1. TaCl5/Ti(0001), clean surface, associative (non-dissociative) adsorption at 0.84 nm⁻²: r2SCAN+rVV10 (remark: the slab's magnetism is unchecked; the slab's magnetism is probably much exaggerated; at best metastable, as a reacted form is lower in r2SCAN+rVV10) shortest bond from adsorbate Ta to surface Ti 2.58 angstrom, shortest bond from adsorbate Cl to surface Ti 2.48 angstrom, largest change in d(Ta–Cl) from the free to the adsorbed molecule 0.329 angstrom